First-principles data

1. ZrTaS4 (C2/m): r2SCAN+rVV10 (remark: metallic, and in good metals electrons carry most of the heat) B/G 1.42, P-wave velocity V<sub>P</sub> 4.00 km/s, shear wave velocity 2.41 km/s, mean sound velocity v<sub>m</sub> 2.67 km/s, Debye temperature T<sub>D</sub> 288 K, minimum lattice contribution to the thermal conductivity 0.65 W/mK
2. monoclinic CrSnTe<sub>3</sub> (P2<sub>1</sub>/m, monoclinic): r2SCAN+rVV10 (remark: metallic, and in good metals electrons carry most of the heat) B/G 2.22, P-wave velocity V<sub>P</sub> 2.91 km/s, shear wave velocity 1.54 km/s, mean sound velocity v<sub>m</sub> 1.72 km/s, Debye temperature T<sub>D</sub> 167 K, minimum lattice contribution to the thermal conductivity 0.35 W/mK